Compound; Space group; Case; Theory; Remark; Result; observed
MoN2Ti; P-6m2, no. 187; (11-20)-oriented surface, 3.5 Å film; DFT (PBEsol); -; γ_surf 1.57 J m-2; -
metallic silver; Fm-3m, no. 225; Au on a lattice site (Au_Ag), 1 in 27; DFT (PBEsol); doubtful; average DOS within approximately ±0.4 eV of the Fermi level 0.319 states/eV per atom; -
ordered W0.5Mo0.5SeS; P3m1, no. 156; Br substituting for Se (Br_Se) (next to 3 W), 1 in 8; DFT (PBEsol); doubtful: it includes the strain energy of another functional's geometry; energy of substitution 1.36 eV; -
TiO2; Pnma; (010) surface, 7.5 Å film; DFT (PBE); -; electron affinity 4.45 eV; TiO2 (phase not stated): electron affinity 4.1 eV (from conduction band minimum versus vacuum)
Hf2ZrS4Te2; C2/m; -; PET-OMAD-S+D3(BJ) (machine-learned potential); -; Debye temperature from elastic constants 240.2 K; -
O4TiV; P-421m, no. 113; (100)-oriented surface, 9.1 Å film; DFT (PBEsol); -; magnetic moment per atom 0.17 Bohr magnetons per atom; -
PTe3Zn; C2/m, no. 12; -; PBE+D3(BJ); -; atomic volume 27.4 Å^3/atom; -
N2TaV; P-6m2, no. 187; (11-20)-oriented surface, 7.1 Å film; r2SCAN meta-GGA; doubtful; "average DOS within approximately ±0.2 eV of the Fermi level 0.182 states/eV per atom; electron spin polarization in an energy window around EF 40.89 %; highest spin moment of any atom 1.410 Bohr magnetons"; -
Al6NbTi; Cmmm, no. 65; -; AM05; -; calculated electronic band gap 0.00 eV; -
FeSi-type OsSi; P213; neutral Si-on-Os antisite, 32-atom cell; RPBE; doubtful: the moment doesn't fit the electron count, so bands are partly filled on this k-mesh; "total magnetic moment per cell 1.034 Bohr magnetons; highest spin moment of any atom 0.234 Bohr magnetons"; -
ordered Mg0.5Zn0.5O; R-3m, no. 166; neutral Zn-site vacancy (V_Zn), 28-atom cell, from the pure elements; DFT-LDA; doubtful: it includes the strain energy of another functional's geometry; defect formation energy 5.24 eV; -
LiPN2; I-42d; -; DFT (PBE); -; "lattice constant a 4.560 Å; c 7.322 Å"; a = 4.575, c = 7.118 Å